First-principles data

We ran r2SCAN on WSiC₂ (112̄0) (P3m1) (film 4.6 angstroms in thickness) and found that its work function is 4.43 eV.
We ran SevenNet-0 (machine-learned potential) on o-zirconium ruthenium phosphide (001) (film 7.3 angstroms in thickness) and found that its surface energy is 1.62 J/m2.
We ran revPBE+D3(BJ) on Zn₃Cd₂MgO₆ (Cm) (remark: doubtful: it includes the strain energy of another functional's geometry) and found that its energy of mixing from MgZnO2 and CdZnO2 in the R3m structure is -3.138 meV/atom.
When AlGaO₃ (Pmn2₁) is calculated with r2SCAN (remark: doubtful: it includes the strain energy of another functional's geometry), the formation energy is -2.48 eV/atom.
We ran PBE+D4 on zinc-blende indium mononitride (110) (film 5.3 angstroms in thickness) and found that its ionization energy is 5.15 eV.
When Nb₂AsP (010) (Imm2) (film 6.8 angstroms in thickness) is calculated with PBEsol, the density of states within about 0.2 eV of the Fermi level is 0.643 states/eV per atom.
When Sn₂Ir (111) (Fm3̄m) (film 14.7 angstroms in thickness) is calculated with PBE+rVV10L, the density of states within about 0.2 eV of the Fermi level is 0.601 states/eV per atom.
We ran PW91 on RuWO₄ (010) (Cmmm) (film 13.7 angstroms in thickness) and found that its work function is 5.14 eV.
When GaScZr₅Te₂ (Amm2) is calculated with r2SCAN, the density of states within about 0.4 eV of the Fermi level is 0.462 states/eV per atom and the energy of mixing from Sc6GaTe2 and Zr6GaTe2 in the P-62m structure is -21.71 meV/atom.
When the (10-10) surface of wurtzite GaP (P63mc) (6.7 Å film) is calculated with PBE, the mean distance to the nearest neighbour is 2.322 Å, the distance between the film's outermost nuclei is 4.948 Å and the shortest distance between two atoms is 2.281 Å.
When a neutral H vacancy defect in α-magnesium dihydride (cell size N_atoms = 48) is calculated with LDA, the net spin moment of the cell is 1 μB and the largest spin moment on one atom is 0.034 μB.
We ran r2SCAN+rVV10 on Ge₃Si (C2/m) and found that its theoretical band gap is 0.60 eV.
We ran r2SCAN on a neutral C interstitial in hexagonal FeGe (P6/mmm) (36-atom cell) and found that its density of states within about 0.4 eV of the Fermi level is 0.561 states/eV per atom, its spin polarisation near the Fermi level is -12.40 %, its net spin moment of the cell is 34.8 μB and its largest spin moment on one atom is 2.390 μB.
When a neutral Ti vacancy in TiNiSi2 (P4/mmm) (32-atom cell, from the pure elements) is calculated with SevenNet-0 (machine-learned potential) (remark: doubtful: it relaxed to a cell whose proportions differ from the given one's by over 8%), the formation energy is 1.72 eV.
Measurements on undoped MgTe (β, wurtzite, P63mc) find a band gap of 3.49 eV (direct). We ran PBEsol on a neutral Te vacancy defect in wurtzite magnesium telluride (P6₃mc) (cell size N_atoms = 36) and found that its theoretical widest gap near the Fermi level is 1.597 eV and its theoretical gap between filled and empty levels is 1.597 eV.
When a neutral O vacancy defect in rutile iridium(IV) oxide (cell size N_atoms = 24) is calculated with r2SCAN, the density of states within about 0.4 eV of the Fermi level is 0.467 states/eV per atom.